Q: What does DFT-r2SCAN give for RhPTe (P213)?
A: The rate of change of the band gap with pressure is 3.5 meV/GPa, the theoretical bandgap volume deformation potential α_V is -0.50 eV, the theoretical dE_g^dir/d ln V is -0.72 eV and the bulk modulus is 141 GPa.

Q: What does DFT-r2SCAN give for O₇TaY₃ (Cmcm)?
A: The rate of change of the band gap with pressure is -0.5 meV/GPa, the theoretical bandgap volume deformation potential α_V is 0.09 eV, the theoretical dE_g^dir/d ln V is 1.22 eV and the bulk modulus is 172 GPa.

Q: What does r2SCAN+rVV10 give for AgBiS₄Sn (Imma)?
A: The rate of change of the band gap with pressure is -10.9 meV/GPa, the theoretical bandgap volume deformation potential α_V is 0.69 eV, the theoretical dE_g^dir/d ln V is -0.80 eV and the bulk modulus is 63.4 GPa.

Q: What does DFT-r2SCAN give for CaMnSn (P4/nmm)?
A: The rate of change of the band gap with pressure is -19.6 meV/GPa, the theoretical bandgap volume deformation potential α_V is 0.95 eV, the theoretical dE_g^dir/d ln V is 0.85 eV, the fractional change in magnetic moment per fractional change in volume is 0.26 and the bulk modulus is 48.3 GPa.